Calculated properties

| crystal | space group | case | theory | remark | result |
|---|---|---|---|---|---|
| Cu | #225 | foreign Au atom on the (100) crystal face, (9 -1 1) vicinal without reconstruction, 11.4 Å wide terraces separated by steps running along [011], Au–Au spacing 7.6 Å parallel to the steps | r2SCAN+rVV10 on rescaled PBEsol geometries | this method missed its lab check; the binding is too near zero to tell its sign | energy gain on moving from the preferred terrace site to the preferred step site (positive if more stable at the step) 0.04 eV; change in step line energy upon Au segregation from the terrace to the step edge -6 meV/Å; log10 of the step-to-terrace site occupancy ratio (most stable site of each, dilute Boltzmann estimate at 25 °C) 0.8; log10 of the step-to-terrace site occupancy ratio (most stable site of each, dilute Boltzmann estimate at 200 °C) 0.5; log10 of the step-to-terrace site occupancy ratio (most stable site of each, dilute Boltzmann estimate at 400 °C) 0.3 |
| Rh | #225 | foreign Ag atom on the (111) crystal face, unreconstructed vicinal (332) surface, close-packed B-type steps (triangular microfacet), terrace width 12.3 Å, one Ag atom per 8.0 Å of step length | r2SCAN+rVV10 on rescaled PBEsol geometries | this method missed its lab check; run without spin, though the metal is nearly magnetic | energy gain on moving from the preferred terrace site to the preferred step site (positive if more stable at the step) 0.36 eV; change in step line energy upon Ag segregation from the terrace to the step edge -44 meV/Å; log10 of the step-to-terrace site occupancy ratio (most stable site of each, dilute Boltzmann estimate at 25 °C) 6.0; log10 of the step-to-terrace site occupancy ratio (most stable site of each, dilute Boltzmann estimate at 200 °C) 3.8; log10 of the step-to-terrace site occupancy ratio (most stable site of each, dilute Boltzmann estimate at 400 °C) 2.7 |
| Ir | #225 | foreign Si atom on the (111) crystal face, unreconstructed vicinal (332) surface, close-packed B-type steps (triangular microfacet), terrace width 12.5 Å, one Si atom per 8.1 Å of step length | r2SCAN+rVV10 on rescaled PBEsol geometries | this method missed its lab check | energy gain on moving from the preferred terrace site to the preferred step site (positive if more stable at the step) 0.74 eV; change in step line energy upon Si segregation from the terrace to the step edge -91 meV/Å; log10 of the step-to-terrace site occupancy ratio (most stable site of each, dilute Boltzmann estimate at 25 °C) 12.5; log10 of the step-to-terrace site occupancy ratio (most stable site of each, dilute Boltzmann estimate at 200 °C) 7.9; log10 of the step-to-terrace site occupancy ratio (most stable site of each, dilute Boltzmann estimate at 400 °C) 5.5 |
| Ru | #194 | foreign Co atom on the (0001) crystal face, B ledge (close-packed, triangular-microfacet riser) in an alternating A/B step train on the (01-19) vicinal plane, not reconstructed, 10.5 Å mean terrace width, one Co for each 8.1 Å of ledge | RPBE on rescaled PBEsol geometries | the same calculation in r2SCAN+rVV10 missed its lab check | energy gain on moving from the preferred terrace site to the preferred step site (positive if more stable at the step) 0.12 eV; change in step line energy upon Co segregation from the terrace to the step edge -15 meV/Å; log10 of the step-to-terrace site occupancy ratio (most stable site of each, dilute Boltzmann estimate at 25 °C) 2.1; log10 of the step-to-terrace site occupancy ratio (most stable site of each, dilute Boltzmann estimate at 200 °C) 1.3; log10 of the step-to-terrace site occupancy ratio (most stable site of each, dilute Boltzmann estimate at 400 °C) 0.9 |